We ran transition-state theory on rev-vdW-DF2//r²SCAN+rVV10 on the reaction O-H* + HfCl4 → O-HfCl3* + HCl at a full inhibitor layer of methanethiol (bound by MeSH + OH* → CH3S* + H2O; 3.3 per nm²) on OH-terminated amorphous HfO2 (6.7 OH nm⁻²) (1.19 nm² slab cell, gas phase at 10 Pa) (remark: not checked against measurements; one patch of a glass that a learned potential made; with estimated vibrations) and found that its log10(r_net / s⁻¹) per site at 150 °C, competing reactions neglected is 4.2, its log10(r_net / s⁻¹) per site at 250 °C, competing reactions neglected is 4.1 and its log10(r_net / s⁻¹) per site at 350 °C, competing reactions neglected is 4.0.
We ran transition-state theory on r²SCAN+rVV10 on the reaction MoO2Br2 → MoO2Br* + Br* at a full inhibitor layer of aniline (bound by aniline → C6H6N* + ½ H2; 2.7 per nm²), less one molecule per cell, on bare (110) face of tungsten (1.48 nm² slab cell, gas phase at 10 Pa) (remark: not checked against measurements; the product can fall back, so it assumes a further step that takes 1 s; with estimated vibrations) and found that its log10(r_net / s⁻¹) per site at 250 °C, competing reactions neglected is -1.2, its log10(r_net / s⁻¹) per site at 400 °C, competing reactions neglected is -0.7 and its log10(r_net / s⁻¹) per site at 550 °C, competing reactions neglected is -0.4.